Simulation summary

* K3Ge(OH)S3·H2O (space group P-1), S on O's site, site 2i at 0.4 0.0 0.29, in equilibrium with the phases into which the crystal would decompose: r²SCAN with HSE06 band edges (remark: further charges may be stable) formation energy with Fermi level in mid gap 0.83 eV
* NaCu₂(SeO₄)₂(OH)₂ (space group C2/m, #12): r2SCAN electron density of states mass 6.8 m_e, effective density of conduction states at 300 K 4.4e+20 per cm³, distance to the next conduction band of its spin 1.05 eV, distance to the conduction bottom of the other spin 0.10 eV, hole mass 3.3 m_e, hole density of states mass 2.1 m_e